Simulation summary

Within PBE, orthorhombic WCrGe2Si2 (space group Amm2) ((100) plane strained biaxially by -1%) is found to have a cell length a of 4.587 angstrom, a lattice parameter b of 4.528 angstrom, a lattice parameter c of 7.881 angstrom, a density of 8.871 g cm⁻³, an average distance from each atom to its closest neighbor of 2.572 angstrom and a minimum first-shell distance around W of 2.581 angstrom.
tetragonal ordered Hf0.75Zr0.25O2 (space group P-42m) ((001) plane strained biaxially by +1.6%) was studied in PBE, where its out-of-plane strain normal to (001) equals -0.597 %.
Within MACE-MPA-0 (machine-learned potential), Al3Ti3C4 (space group P3m1) is found to have a softest optical mode frequency at q = 0 (negative if unstable) of -41.83 cm⁻¹.
rhombohedral LuScO3 (space group R3m) was studied in mBJ, where its electron effective mass m* equals 1.00 m₀.
Within PBE+D3, In2GaAlO6 (space group R3) is found to have an electron effective mass m* of 0.21 m₀.
YScN2 (space group C2/m) was studied in LDA, where its heat of formation equals -2.1 eV per atom.
Within revPBE+D3(BJ), trigonal InGa3Se3S (space group P3m1) ((0001) plane strained biaxially by +1.2%) is found to have a calculated minimum direct energy gap of 0.631 eV.
monoclinic ordered Sc0.6Al0.4N (space group C2/m) (ε = +1.5% along [100], all other strain components zero) was studied in PET-OMAD-S (machine-learned potential), where its strain energy per atom equals 3.201 meV atom⁻¹ and its uniaxial tensile stress (negative in compression) equals 6.737 GPa.
Within PBEsol, orthorhombic ordered In0.8Al0.2Sb (space group Imm2) (external pressure of 1 GPa) is found to have an average volume per atom of 33 Å3/atom.
Within PBE, a two-dimensional structure of ordered W0.5Mo0.5S2 (in-plane strain: +1%, biaxial) is found to have a valence band maximum below the vacuum level of 5.8 eV.
Within SevenNet-0 (machine-learned potential), trigonal TiSi3C4 (space group P3m1) is found to have a heat of formation of -0.3 eV per atom.
cubic PbSiO3 (space group Pm-3m) ((111) plane strained biaxially by -0.8%) was studied in PBE+SOC, where its direction-averaged hole mass m_h (harmonic mean) equals 0.474 m₀.